CH3CHCH2 on the mixed aluminum/ruthenium-terminated RuAl (110) surface by rev-vdW-DF2 (remark: this method missed its lab check) -> adsorption energy (negative values indicate binding) -1.37 eV, reaction energy of formation from gaseous CH4 and gaseous H2 1.46 eV
Hf(NMe2)4 adsorbed on GaN(0001), with H on three in four of the top Ga atoms, adsorbed as the whole molecule, 0.95 per square nanometre by HSE06-D3//r²SCAN+rVV10 (remark: not checked against measurements; the slab has an unscreened polarization field; a bond of the surface opens) -> E_ads (negative for stable adsorption) -3.07 eV
SiH3Cl on Co/Si-terminated CoSi(100) with preadsorbed Cp (1.9 nm⁻²), periodic surface cell of 1.56 square nanometres by rev-vdW-DF2 (remark: this method missed its lab check on clean surfaces; it may split as it lands) -> adsorption energy (negative values indicate binding) -1.69 eV
MoOCl3 adsorbed on the Mo(110) surface precovered with 10.7 × 10^14 NH/cm², periodic surface cell of 1.12 square nanometres by optB88-vdW//rev-vdW-DF2 (remark: the same calculation in rev-vdW-DF2 missed its lab check on clean surfaces; the layer rearranges into a higher form than its reference, and a lower one may exist; it may split as it lands) -> adsorption energy (negative values indicate binding) -2.83 eV
MoO2Cl2 adsorbed on hydroxylated monoclinic ZrO2(001), with 7.5 bridging OH per nm², coverage 0.93 per nm², intact by rev-vdW-DF2//r²SCAN+rVV10 (remark: not checked against measurements; partly dissociated, with a bond stretched by over 18%; distant slab atoms move, so it may depend on the cell's size) -> E_ads (negative for stable adsorption) -1.65 eV
GaMe3 adsorbed on α-quartz SiO2(10-10) with 7.6 vicinal silanols per nm², coverage 0.76 per nm², intact by HSE06-D3//r²SCAN+rVV10 (remark: the same calculation in r2SCAN+rVV10 missed its lab check) -> E_ads (negative for stable adsorption) -0.76 eV
NH2 on clean 4H-SiC(11-20), adsorbed as the whole molecule, 0.93 per square nanometre by ωB97M-V//r²SCAN+rVV10 (remark: the same calculation in r2SCAN+rVV10 missed its lab check) -> E_ads (negative for stable adsorption) -3.37 eV
AlH(CH3)2 on the Al/Co-terminated (110) surface of CoAl at an initial Cl coverage of 6.6 atoms nm⁻², periodic surface cell of 0.91 square nanometres by RPBE//rev-vdW-DF2 (remark: the same calculation in rev-vdW-DF2 missed its lab check on clean surfaces) -> adsorption energy (negative values indicate binding) -0.90 eV
HCN on NbSi2(10-12) with Si termination and an N precoverage of 2.0 per nm², periodic surface cell of 1.53 square nanometres by rev-vdW-DF2 (remark: this method missed its lab check on clean surfaces; the surface itself rearranges; the search may have missed a lower arrangement of the layer) -> adsorption energy (negative values indicate binding) -2.11 eV, shift in adsorption energy vs. the clean surface (positive if weaker) 0.07 eV
pyridine adsorbed on bare amorphous HfO2, adsorbed as the whole molecule, 0.84 per square nanometre by RPBE-D3//r²SCAN+rVV10 (remark: not checked against measurements; one small patch, and a learned potential made the glass) -> E_ads (negative for stable adsorption) -1.58 eV
Rh(hfac)(CO)2 adsorbed on Rh(111) precovered with 2.5 I per nm², 1.57 nm² cell, hfac: hexafluoroacetylacetonate by optB88-vdW//rev-vdW-DF2 (remark: the same calculation in rev-vdW-DF2 missed its lab check on clean surfaces) -> adsorption energy (negative values indicate binding) -3.36 eV, shift in adsorption energy vs. the clean surface (positive if weaker) 0.05 eV
Ru(PhEt)(chd) adsorbed on Ru(10-15) precovered with 1.2 PhEt per nm², 1.69 nm² cell, PhEt: ethylbenzene, chd: 1,3-cyclohexadiene by r²SCAN+rVV10//rev-vdW-DF2 (remark: the same calculation in rev-vdW-DF2 missed its lab check on clean surfaces; an adsorbate's ring lies on the surface, and has nearly left its metal) -> adsorption energy (negative values indicate binding) -5.85 eV
Si2H6 adsorbed on the clean GaAs(110) surface, adsorbed as the whole molecule, 0.74 per square nanometre by ωB97M-V//r²SCAN+rVV10 (remark: the same calculation in r2SCAN+rVV10 missed its lab check) -> E_ads (negative for stable adsorption) -0.68 eV
HNMe2 on bare GaP(110), adsorbed as the whole molecule, 0.80 per square nanometre by ωB97M-V//r²SCAN+rVV10 (remark: the same calculation in r2SCAN+rVV10 missed its lab check) -> E_ads (negative for stable adsorption) -1.65 eV
ZrCp(NMe2)3 adsorbed on Ge(100)-(2×1), with one H on each dimer atom, adsorbed as the whole molecule, 0.78 per square nanometre by RPBE-D3//r²SCAN+rVV10 (remark: not checked against measurements; at best metastable, as a reacted form is lower in r2SCAN+rVV10) -> E_ads (negative for stable adsorption) -0.64 eV
H2O2 on the clean bixbyite Y2O3(111) surface, adsorbed as the whole molecule, 0.52 per square nanometre by RPBE-D3//r²SCAN+rVV10 (remark: at best metastable, as a reacted form is lower in r2SCAN+rVV10) -> E_ads (negative for stable adsorption) -1.11 eV
Al(N(CH3)2)3 adsorbed on Al-terminated θ-CuAl2(001) precovered with 2.2 acac per nm², 1.83 nm² cell, acac: acetylacetonate by RPBE//rev-vdW-DF2 (remark: the same calculation in rev-vdW-DF2 missed its lab check on clean surfaces; the surface itself rearranges; the layer rearranges into a higher form than its reference, and a lower one may exist; the layer has a lower arrangement that the search missed) -> adsorption energy (negative values indicate binding) 2.03 eV, shift in adsorption energy vs. the clean surface (positive if weaker) 3.10 eV
MoOCl on Mo3Si(110) with Si termination and an O precoverage of 11.8 per nm², periodic surface cell of 1.35 square nanometres by rev-vdW-DF2 (remark: this method missed its lab check on clean surfaces; the surface itself rearranges; the layer rearranges into a higher form than its reference, and a lower one may exist; the layer has a lower arrangement that the search missed) -> adsorption energy (negative values indicate binding) -4.85 eV, shift in adsorption energy vs. the clean surface (positive if weaker) 0.36 eV
TiF4(ads) on C54-TiSi2(111) (Si-term., 17.6 H/nm² preadsorbed), periodic surface cell of 1.36 square nanometres by r²SCAN+rVV10//rev-vdW-DF2 (remark: the same calculation in rev-vdW-DF2 missed its lab check on clean surfaces; the surface itself rearranges; the layer has a lower arrangement that the search missed; the search may have missed a lower arrangement of the layer; may include a further rebuilding of the surface) -> adsorption energy (negative values indicate binding) -0.31 eV, shift in adsorption energy vs. the clean surface (positive if weaker) -0.02 eV
EtSH adsorbed on fluorinated bixbyite In2O3(111), with 10.1 F per nm², adsorbed as the whole molecule, 0.56 per square nanometre by r²SCAN+rVV10 (remark: not checked against measurements; one of several forms of this termination) -> E_ads (negative for stable adsorption) -1.34 eV
I(ads) on Ir(111) with an existing CH2CHCH2 coverage of 2.9 nm⁻², periodic surface cell of 1.03 square nanometres by RPBE//rev-vdW-DF2 (remark: the same calculation in rev-vdW-DF2 missed its lab check on clean surfaces) -> adsorption energy (negative values indicate binding) -1.79 eV, shift in adsorption energy vs. the clean surface (positive if weaker) 0.58 eV
(dimethylamino)trimethylsilane (DMATMS) adsorbed on the bare ZrN(100) surface, adsorbed as the whole molecule, 0.73 per square nanometre by rev-vdW-DF2 (remark: the same calculation in r2SCAN+rVV10 missed its lab check) -> E_ads (negative for stable adsorption) -1.16 eV
Mo(CO)6 on unpassivated, bare Pd(111), adsorbed as the whole molecule, 0.95 per square nanometre by rev-vdW-DF2 (remark: the same calculation in r2SCAN+rVV10 missed its lab check; at best metastable, as a reacted form is lower in r2SCAN+rVV10) -> E_ads (negative for stable adsorption) -2.25 eV
Hf(NEtMe)4 adsorbed on bare TiN(111), ending in Ti, adsorbed as the whole molecule, 0.68 per square nanometre by r²SCAN+rVV10 (remark: this method missed its lab check; the slab's magnetism is unchecked; the slab's magnetism is probably much exaggerated; at best metastable, as a reacted form is lower in r2SCAN+rVV10) -> E_ads (negative for stable adsorption) -3.08 eV